DFT results

Compound; Space group; Theory; Bulk modulus K [GPa]; lab value
tetragonal TaNbTe8; P422, no. 89; PET-MAD-S 1.6 (machine-learned potential); 29; -
Si4Sn3Ge; Pm-3m; DFT-PBEsol; 79; -
rhombohedral Ti5C2N3; R-3m, no. 166; GFN1-xTB (tight binding); 249; -
zinc-blende gallium phosphide; F-43m, no. 216; PET-OMat-S (machine-learned potential); 75; bulk modulus = 89 GPa (cubic)
cubic platinum; Fm-3m, no. 225; DFT-PBEsol; 291; bulk modulus = 278 GPa (compressibility)
monoclinic Mg3Zn2O5; C2/m, no. 12; rigid-ion Morse (force field); 176; -
cubic Ta4Si3C; Pm-3m, no. 221; MACE-MPA-0 (machine-learned potential); 189; -
orthorhombic MgCd3SSeTe2; Pmm2, no. 25; PET-MAD-S 1.6+D3(BJ) (machine-learned potential); 46; -
VMoCo4; C2/m; PET-OMat-S (machine-learned potential); 204; -
rhombohedral zinc metasilicate; R32, no. 155; MACE-MPA-0 (machine-learned potential); 205; ZnSiO3 (high-pressure P21/c clinopyroxene): bulk modulus = 68 GPa (K0 of high-pressure phase)
YLuSc2O6; R3; MACE-MPA-0 (machine-learned potential); 156; -
Rb2KTaO8; I-42m; DFT-PBEsol; 32; -
Bi4AsSe4Br; C2/m; PET-OMat-S+D3(BJ) (machine-learned potential); 35; -
triclinic Zr4TaNbW2C8; P-1, no. 2; SevenNet-l3i5 (machine-learned potential); 280; -
zinc-blende SiGe; -; rSCAN; 85; -
monoclinic Ni3Sn2Sb2; C2/m, no. 12; SevenNet-0 (machine-learned potential); 73; -